Computed values

## Ru2CrSi (Fm-3m)
r2SCAN results
energy separation to the next valence band of the same spin: 0.07 eV

## Au2 Nb3 (I4/mmm)
r2SCAN results
remark: metallic, and in good metals electrons carry most of the heat
κ$_e$ (Wiedemann–Franz, 300 K): 26 W/m·K
K/μ: 3.07
compressional wave velocity: 4.61 km/s
transverse speed of sound: 2.20 km/s
mean sound velocity v$_m$: 2.47 km/s
T$_D$: 282 K
minimum lattice contribution to the thermal conductivity: 0.74 W/m·K

## Mn6NiGaN2 (Fm-3m)
r2SCAN results
L*: 74
CIELAB a*: 1
CIELAB b*: 0.00
CIE 1976 a,b chroma: 1

## Te3 V1 (P2$_1$/c)
r2SCAN+rVV10 results
volume per atom: 29 A^3/atom

## Na2 S3 Se1 Ta2 (P3m1)
r2SCAN results
Ta 5d orbital occupancy per atom: 4.0
occupied Ta 5d band center relative to the valence band maximum: -3.51 eV
Se 4p orbital occupancy per atom: 4.6
occupied Se 4p band center relative to the valence band maximum: -4.38 eV
S 3p orbital occupancy per atom: 4.7
occupied S 3p band center relative to the valence band maximum: -4.80 eV

## Ba1 Ir4 Se8 (C2/m)
r2SCAN results
average net Bader charge per Ba atom: 1.45 e
average net Bader charge per Ir atom: 0.26 e
average net Bader charge per Se atom: -0.31 e

## B5 Be6 Cs1 Na2 O15 (C2)
r2SCAN results
size of the Na NMR quadrupolar coupling C$_Q$: 1.87 MHz
frequency of the uppermost Na NQR line: 1.02 MHz

## In4 Sb1 Te3 (I4/mmm)
r2SCAN+rVV10 results
real part of the dielectric function at 633 nm: 10
imaginary dielectric function ε$_2$(633 nm): 18